Simulation summary

r2SCAN gives La2NiPt4Ga3 [No. 115] a formation energy per atom of -0.96 eV atom⁻¹.
r2SCAN+rVV10 gives Rb2PbCeS4 [No. 10] a formation energy per atom of -1.54 eV atom⁻¹.
r2SCAN+rVV10 gives BaBiP [No. 63] a formation energy per atom of -0.86 eV atom⁻¹.
r2SCAN+rVV10 gives Cs2SnICl3 [No. 107] a formation energy per atom of -1.73 eV atom⁻¹.
r2SCAN gives Y2PtAu [No. 26] a formation energy per atom of -1.16 eV atom⁻¹.
r2SCAN+U predicts that CaYMo2O8 [No. 82] has a formation energy per atom of -2.76 eV atom⁻¹.
r2SCAN gives Pd2ZrAl [P4/mmm] a formation energy per atom of -0.79 eV atom⁻¹.
r2SCAN+rVV10 predicts that YInSe3 [No. 160] has a formation energy per atom of -1.40 eV atom⁻¹.
r2SCAN+rVV10 gives Y3SbAs2 [No. 164] a formation energy per atom of -1.67 eV atom⁻¹.
r2SCAN+rVV10 gives Ag3NpCl8 [No. 166] a formation energy per atom of -1.27 eV atom⁻¹.
r2SCAN gives Li4MgRh3O8 [No. 166] a formation energy per atom of -1.69 eV atom⁻¹.
r2SCAN+rVV10 gives In2HfI6 [No. 148] a formation energy per atom of -0.81 eV atom⁻¹.
r2SCAN predicts that ThRuH3 [Cmcm] has a formation energy per atom of -0.53 eV atom⁻¹.
r2SCAN gives TaCrB4 [No. 191] a formation energy per atom of -0.56 eV atom⁻¹.
r2SCAN predicts that Y2CoAl [No. 123] has a formation energy per atom of -0.31 eV atom⁻¹.
r2SCAN+rVV10 gives Cs2InBr5 [I4mm] a formation energy per atom of -1.56 eV atom⁻¹.